At the HSE06 level, Cu2InGaS4 [I-4] shows a calculated bandgap energy of 1.67 eV.
At the DD-RSH-CAM with spin-orbit coupling level, wurtzite-derived cadmium germanium nitride shows a calculated bandgap energy of 2.53 eV.